Computed values

r²SCAN gives Cd3Mg4O7 (space group Imm2) (+0.5% [010] uniaxial strain) a m_e* of 0.28 m0.

r²SCAN predicts that AsLi2O12SbSr6 (space group R-3) (biaxial ε_∥ = +0.8%, (11-20) plane) has a m_e* of 0.45 m0.

GGA-PBE gives ScGa2AlO6 (space group R3) (-0.75% biaxial strain in the (0001) plane) a m_e* of 0.39 m0.

WC gives thenardite (Na2O4S) a m_e* of 0.51 m0.

GFN1-xTB (tight binding) gives C4HfSi3 (space group P3m1) (at 10 GPa) a m_e* of 3.23 m0.

rev-vdW-DF2 predicts that AlBN2 (space group Pmm2) has a m_e* of 0.47 m0.

LDA gives Ba2F2GaInO4 (space group I4/mmm) a m_e* of 0.27 m0.

GGA-PBEsol gives CdHgTe5Zn3 (space group Cm) (+2% [001] uniaxial strain) a m_e* of 0.05 m0.

PBE+D3(BJ) predicts that GeO8SiSn2 (space group Pm) (biaxial ε_∥ = +1.5%, (001) plane) has a m_e* of 0.19 m0.

In the lab, unstrained InS (orthorhombic, Pnnm) shows an electron mass of 0.4 m_e. GGA-PBE gives InS (space group Pnnm) (+3.6% biaxial strain in the (100) plane) a m_e* of 0.41 m0.

PBEsol+D3 predicts that cubic Ba2BiO6Sb (biaxial ε_∥ = +2.4%, (001) plane) has a m_e* of 0.29 m0.

GGA-PBEsol predicts that beta-K2SO4-type Ba2O4Si (biaxial ε_∥ = +1.5%, (010) plane) has a m_e* of 0.54 m0.

GGA-PBEsol gives Al2GaInO6 (space group P-3m1) a m_e* of 0.28 m0.

As measured, unstrained CSi (alpha, wurtzite, P63mc) has an electron mass of 0.6 m_e (300 K). RPBE predicts that wurtzite CSi (biaxial ε_∥ = +2.4%, (10-10) plane) (remark: doubtful) has a m_e* of 0.38 m0.

GLLB-SC gives Al3Ga2N6Y (space group P3m1) (biaxial ε_∥ = +2%, (11-20) plane) a m_e* of 0.26 m0.

vdW-DF2 predicts that Pb2SnTiO6 (space group P4/mmm) (remark: doubtful) has a m_e* of 0.75 m0.